A (100) slab of Ga₄Al₂AsSb₅ (space group C2) (12.8 Å thick layer) was studied in LDA, where its electron affinity equals 4.27 eV. Within TASK, a Cr_Ga center in alpha-gallium oxide (on 1 of 16 sublattice sites) is found to have a total magnetic moment per cell of 3 μB and a max. atomic spin moment ms of 3.051 μB.